Calculated properties

r2SCAN+rVV10 gives a (101) slab of orthorhombic VPbO3Cl in Pnma (terminated by Cl over Pb, Cl, O and Pb) a surface energy of 0.51 J/m2. DFT-r2SCAN gives a (0001) slab of rhombohedral Al3Sc in R-3m (terminated by Al3Sc over Al3Sc) a surface energy of 1.28 J/m2.